Crystal	Space group	Functional	Result
monoclinic Y3PTe2	C2/m	r2SCAN+rVV10	real part of the dielectric function at 633 nm 2.6; dielectric loss factor ε″ at 633 nm wavelength 4.3
Zr2IrZn	Amm2	r2SCAN	L* (CIELAB colour) 79; a* 1; CIELAB b* (+ yellow, − blue) 6; C* 6
triclinic C14H15N5O4	P-1	r2SCAN+rVV10	NN H–N separation 1.03 Å; NN C–H separation 1.08 Å; NN O–N separation 1.22 Å; NN C–O separation 1.24 Å; NN C–N separation 1.29 Å; shortest C–C distance 1.38 Å
tetragonal K2TiCl4F	P4/mmm	r2SCAN+U+rVV10	heat of formation -2.4 eV per atom
K3NaHf2O6	C2/m	r2SCAN	electric field gradient Vzz at Na 0.95 ×10²¹ V/m²; η of the EFG at Na 0.23; Na quadrupolar coupling magnitude 2.39 MHz; Na NQR frequency ν_NQR (highest line) 1.20 MHz; electric field gradient Vzz at Hf 9.79 ×10²¹ V/m²; η of the EFG at Hf 0.07
PrIrGe2	Immm	r2SCAN	ε2 at 0.5 eV excluding the intraband (Drude) term 45; ε2 at 0.75 eV excluding the intraband (Drude) term 28; ε2 at 1 eV excluding the intraband (Drude) term 28; ε2 at 1.25 eV excluding the intraband (Drude) term 18; ε2 at 1.5 eV excluding the intraband (Drude) term 17; ε2 at 2 eV excluding the intraband (Drude) term 15
monoclinic MgIrO4	P2_1/c	r2SCAN	ρλ figure of merit along the worst transport axis 863 ×10⁻¹⁶ Ω m²
monoclinic Na2AgCeBr6	C2	r2SCAN+U shifted to the HSE06 gap	direct absorption edge (α = 1 μm⁻¹) 5.35 eV; calculated offset of the absorption onset above the band gap 0.78 eV; direct absorption edge (α = 10 μm⁻¹) 6.26 eV; α_direct at λ = 589 nm 0.00 per μm; η_max of an ideal 0.5 μm thick solar cell (direct transitions only) 0.0 %
orthorhombic Ti2BiSb	Pbcm	r2SCAN	electric field gradient Vzz at Bi 10.3 ×10²¹ V/m²; η of the EFG at Bi 0.69; Bi quadrupolar coupling magnitude 105 MHz; Bi NQR frequency ν_NQR (highest line) 16.8 MHz; electric field gradient Vzz at Sb -2.09 ×10²¹ V/m²; η of the EFG at Sb 0.93
tetragonal Sc4Mg3Pt	P4/mmm	r2SCAN	L* (CIELAB colour) 77; a* 0.00; CIELAB b* (+ yellow, − blue) 1; C* 1
monoclinic NiTiVS4	Cm	r2SCAN	electron occupation of the 3p subshell per sulfur atom 4.7; barycentre of the filled part of the S 3p band referenced to the valence band edge Ev -3.87 eV
triclinic NpBrCl4	P-1	r2SCAN+rVV10	formation energy relative to the convex hull 105 meV per atom; cohesive energy (E_coh) 3.66 eV per atom; volumetric mass density 4.20 g/cm³; formation energy E_f calculated with spin–orbit coupling (SOC) -1.734 eV per atom